Crystal, Space group, Method, Remark, "Speed of sound (shear waves, polycrystal) [km s⁻¹]", Elastic-constant Debye temperature T_D [K]
Mg2Hg4Se5S, Cm, DFT (PBEsol), doubtful: it relaxed to a cell whose proportions differ from the given one's by over 8%, 1.495, 166.7
orthorhombic RuTi3, Immm, DFT (PBEsol), -, 3.417, 457.9
monoclinic ordered Ta0.5Nb0.5Mo5, C2/m, PET-MAD-S 1.6 (machine-learned potential), -, 2.935, 385.8
orthorhombic ordered Cd0.25Mg0.75S0.75Se0.25, Pmm2, DFT (PBEsol), -, 2.336, 271.7
orthorhombic AuCu2Nb3Zn6, Cmmm, MACE-MPA-0 (machine-learned potential), -, 2.390, 322.9
tetragonal Al4Co5Fe2Mn, I4/mmm, MACE-MPA-0 (machine-learned potential), -, 3.882, 561.7
Tl4IrO4, C2/m, DFT (PBEsol), -, 1.052, 129.5
orthorhombic AgGaY2, Amm2, HSE06 hybrid DFT, -, 2.304, 263.7
tetragonal ordered BaAl1.5Ga0.5Te4, P-42m, PET-OMAD-S (machine-learned potential), -, 1.676, 171.4
monoclinic ordered CuGaS0.5Se1.5, C2, r2SCAN meta-GGA, -, 2.527, 304.8
orthorhombic GaInMgSc, Pmmm, HSE06 hybrid DFT, -, 3.104, 375.5
tetragonal CoCuNi, P4mm, DFT (PBEsol), -, 3.075, 464.8
monoclinic BeCdHgTe3, Cm, DFT (PBEsol), -, 1.717, 185.0
orthorhombic IrNi, Pmmn, AM05, -, 2.956, 425.6
orthorhombic GeSSe, I2_12_12_1, DFT-LDA, doubtful: it relaxed to a cell whose proportions differ from the given one's by over 8%, 1.834, 211.2
monoclinic Ag2GeSSe3Zn, Cm, PET-OMAD-S (machine-learned potential), -, 1.815, 212.9